DFT results

Q: What does HSE03 give for a sheet of BiSb2Te4 [R-3m] (2 layers)?
A: The theoretical band gap Eg is 0.00 eV.

Q: What does HSE06 give for Se substituting for As in La2AsSb [R-3m] (1 in 7) (remark: doubtful: the average over energy may be far from the value at the Fermi level itself, and can even change the other way)?
A: The density of states within about 0.4 eV of the Fermi energy is 0.127 states/eV per atom.

Task: estimate the r²SCAN+rVV10 result for the Sn5S6(010) surface [#12] (16.9 Å film).
Answer: ionisation energy 5.01 eV

Task: estimate the PBEsol result for a (001)-oriented film of WTa2 (about 10 Å thick).
Answer: density of states within about 0.2 eV of the Fermi energy 0.840 states/eV per atom

Q: What does LDA give for a nanosheet of ScOI [#12] (2 layers) (remark: doubtful)?
A: The electron effective mass is 1.13 m_e.

Task: estimate the r2SCAN result for the (001) surface of SrAg2Te2 [C2/c] (10.1 Å film).
Answer: specific surface energy 0.21 J/m²

Task: estimate the PET-OMat-S (machine-learned potential) result for the SnNi5As2(001) surface [#71] (16.7 Å film).
Answer: specific surface energy 1.09 J/m²

Q: What does LAK give for RhIrV6 [#200]?
A: The density of states within about 0.4 eV of the Fermi energy is 0.724 states/eV per atom.

Task: estimate the optPBE-vdW result for a neutral missing Te atom in ZnBeSeTe [#25] (32-atom cell, from the pure elements) (remark: doubtful: it includes the strain energy of another functional's geometry).
Answer: defect formation energy 2.21 eV

Task: estimate the r²SCAN+SOC result for a neutral C vacancy (site 5 of 6) in Ta3Nb2TiC6 [P1] (24-atom cell, from the pure elements) (remark: doubtful: it includes the strain energy of another functional's geometry).
Answer: defect formation energy 0.80 eV

Q: What does PBEsol give for ordered Sr2Ta0.5Nb1.5O7 [#38]?
A: The electron effective mass is 0.64 m_e.

Task: estimate the r2SCAN result for a neutral Ti-on-Te antisite defect (3-fold site) in SnTi4Te8 [#119] (26-atom cell, from the pure elements).
Answer: defect formation energy 3.09 eV

Q: What does r2SCAN give for the SnPd6Sb2(10-10) surface [#189] (12.9 Å film)?
A: The specific surface energy is 1.05 J/m².

Q: What does PBEsol give for the (001) surface of LuNbO4 [C2/m] (13.5 Å film)?
A: The specific surface energy is 1.06 J/m².

Task: estimate the r2SCAN result for the Ni2Nb(10-10) surface [#194] (12.3 Å film).
Answer: WF 4.25 eV

Q: What does HSE06 give for neutral interstitial H in Ti12Zr6O [#166] (38-atom cell, from the pure elements) (remark: doubtful: it includes the strain energy of another functional's geometry)?
A: The defect formation energy is -0.53 eV.

Task: estimate the PBEsol result for the Al2Cu4Ti3(11-20) surface [#164] (8.5 Å film).
Answer: specific surface energy 1.92 J/m²

Task: estimate the PBEsol result for Zn3Zr3N [#227].
Answer: E_f -0.84 eV/atom

Q: What does TM give for a neutral missing Sc atom (5-fold site) in Sc5Se4 [#87] (27-atom cell, Sc-rich) (remark: doubtful: it includes the strain energy of another functional's geometry)?
A: The defect formation energy is 1.07 eV.

Task: estimate the LDA result for the AlPdIrZr(110) surface [#216] (6.7 Å film).
Answer: WF 4.38 eV

Task: estimate the PET-OMat-S (machine-learned potential) result for a neutral Te-on-Cl antisite defect in a sheet of SbTeCl (36-atom cell, from the pure elements).
Answer: defect formation energy 1.57 eV

Task: estimate the r2SCAN result for a neutral missing In atom (site 1 of 5) in ordered In0.875Ga0.125Sb [#25] (32-atom cell).
Answer: mean radial displacement of the defect's first coordination shell (positive outward) -0.299 Å and maximum host-atom displacement 0.313 Å

Q: What does r2SCAN give for a neutral missing Ba atom in Ga3AgBa [#107] (25-atom cell)?
A: The density of states within about 0.4 eV of the Fermi energy is 0.421 states/eV per atom.

Q: What does PBEsol give for the (001) surface of Hf2Nb2C3 [C2/m] (10.7 Å film)?
A: The specific surface energy is 2.54 J/m².